DFT results

Formula	Symmetry	System	Functional	Result
BeTe	P42/mnm	+1% uniaxial strain along [110]	GFN1-xTB (tight binding)	strain energy per atom 0.791 meV/atom; uniaxial tensile stress (negative in compression) 1.116 GPa
Dy2CuAu	Fm-3m	+1.5% shear strain between [110] and [001]	SevenNet-l3i5 (machine-learned potential)	strain energy per atom 0.385 meV/atom; τ 0.370 GPa
AgF	P6$_{3}$/mmc	biaxial ε$_{∥}$ = +1.2%, (0001) plane	PET-OMat-S (machine-learned potential)	strain energy per atom 0.356 meV/atom; avg. in-plane stress (+ = tension) 0.325 GPa
V$_{3}$GaO$_{8}$	Cm	-3.6% strain along the [010] axis, no transverse cell relaxation	SevenNet-l3i5 (machine-learned potential)	strain energy per atom 11.96 meV/atom; uniaxial tensile stress (negative in compression) -9.286 GPa
CuHg$_{2}$GaTe$_{3}$S	Cm	biaxial ε$_{∥}$ = +1.2%, (001) plane	r2SCAN meta-GGA	strain energy per atom 1.322 meV/atom; avg. in-plane stress (+ = tension) 0.606 GPa
wurtzite BP	P63mc	-2% biaxial strain in the (0001) plane	PET-OMAD-S (machine-learned potential)	strain energy per atom 12.74 meV/atom; avg. in-plane stress (+ = tension) -9.060 GPa
InGaTe$_{3}$	Cmc2$_{1}$	+1.5% uniaxial deformation along [100]	PET-MAD-S 1.6+D3(BJ) (machine-learned potential)	strain energy per atom 1.190 meV/atom; uniaxial tensile stress (negative in compression) 0.783 GPa
calcium ferrite-type SrIn$_{2}$O$_{4}$	-	-1.2% uniaxial deformation along [001]	DFT (PBEsol)	strain energy per atom 1.058 meV/atom; uniaxial tensile stress (negative in compression) -2.119 GPa